DFT results

Within r²SCAN+rVV10, TaFeBi (F4̄3m) (spin polarisation off) is found to have a volume per atom of 18.1 Å³ per atom.
Within r²SCAN, CoReO₄Cl (R3m) is found to have a volume per atom of 19.3 Å³ per atom.
Within r²SCAN, Rb₂TaNbO₆ (Pmm2) is found to have a formation energy of -2.77 eV per atom.
Within r²SCAN, MnPt6Zn (Fm-3m) is found to have a volumetric mass density of 18.03 g/cm3, a cohesion energy of 5.28 eV per atom and a total DOS at the Fermi energy of 0.851 per eV per atom.
V3Cr (Fm-3m) was studied in GGA-PBE, where its volumetric mass density equals 6.60 g/cm3, its signed distance to the hull of all other phases (positive above) equals 9 meV per atom, its cohesion energy equals 5.10 eV per atom and its total DOS at the Fermi energy equals 1.44 per eV per atom.
ZnFeI₂F₂ (I4₁22) was studied in r²SCAN+U, where its volume per atom equals 21.6 Å³ per atom.
Be2AlB2 (R-3m) was studied in r²SCAN, where its volume per atom equals 9.0 Å³ per atom.
CaNb2N2 (P63/mmc) was studied in r²SCAN, where its net spin moment equals 0.00 μB per atom.
Within r²SCANh, Bi₂HfO₄Br₂ (I4/mmm) is found to have a volume per atom of 18.0 Å³ per atom.
Within HSE, NiMo₂O₆ (P2₁2₁2) is found to have a formation energy of -1.82 eV per atom.
Within r²SCAN, CaMnN (P42/mmc) is found to have a volumetric mass density of 3.73 g/cm3.
Within GGA-PBE, Hf₂TiO₆ (C2/c) is found to have a volume per atom of 11.7 Å³ per atom.